First-principles data

crystal & symmetry & system & theory & remark & result \\
\hline
NiTi & Pnma & (010) surface, 6.1 Å film & PBEsol & - & E_surf 2.42 J m-2 \\
In₅Al & Cmmm, orthorhombic & neutral missing In atom (site 1 of 3), 36-atom supercell & r2SCAN & - & DOS near E_F (about ±0.4 eV) 0.446 states/eV per atom \\
BaAu3Si & R3m & (11-20) surface, 16.9 Å film & PBEsol & - & calculated bandgap energy 0.00 eV \\
CoPtNi3Cu2Al7 & Amm2 & - & PET-OMat-S (machine-learned potential) & - & volume 12.7 Å^3/atom \\
HfTaNbC₃ & P3m1, trigonal & B-for-C substitution (site 5 of 6), on 1 of 24 sublattice sites & PET-OMat-S (machine-learned potential) & - & ΔE_sub 0.38 eV \\
Hf3Zr2C2N3 & Cm & B substituting for C (next to 3 Hf and 3 Zr), 1 in 6 & HSE06 & - & DOS near E_F (about ±0.4 eV) 0.207 states/eV per atom \\
Y₃Ga₂SnGe & Cm, monoclinic & - & AM05 & - & DOS near E_F (about ±0.4 eV) 0.582 states/eV per atom \\
ordered W₀.₇₅Mo₀.₂₅S₀.₇₅Te₁.₂₅ & P1, triclinic & - & HSE06 & - & calculated largest gap near E_F 0.897 eV; calculated gap between the highest occupied and lowest unoccupied levels 0.897 eV \\
In4AlAs3Sb2 & R3m & - & r2SCAN+D3(BJ) & - & DOS near E_F (about ±0.4 eV) 0.042 states/eV per atom \\
Cs2CaClI3 & Immm & (010) surface, 6.0 Å film & SG4 & doubtful: it includes the strain energy of another functional's geometry & E_surf 0.09 J m-2 \\
monoclinic wolframite ScNbO₄ & - & Cd-for-Nb substitution, on 1 of 4 sublattice sites & r2SCAN & - & unit cell dimension a 4.842 Å; b-axis lattice constant 5.745 Å; cell length c 5.180 Å; mean distance between the dopant and its 6 nearest neighbours 2.196 Å; per-atom volume change ΔV/V_0 3.192 % \\
FePd₄CoPt₃ & Cm, monoclinic & - & PBEsol & - & density ρ 14.76 g/cc; average nearest-neighbour interatomic distance 2.632 Å; unit cell dimension a 8.564 Å; b-axis lattice constant 3.835 Å; cell length c 8.113 Å; angle β between the conventional lattice vectors a and c 108.0 deg \\